Simulation summary

Cd1 Ge1 O4 Tl2 (I-4, #82); PBEsol; lowest optical phonon at the zone centre (negative if imaginary) -89.52 cm⁻¹; mean electronic relative permittivity 5.920; long-wavelength refractive index (mean over directions) 2.433; birefringence (extraordinary less ordinary index) -0.106
Co1 H5 La1 (Immm, #71); PET-OMat-S (machine-learned potential); volume 8.8 Å³ per atom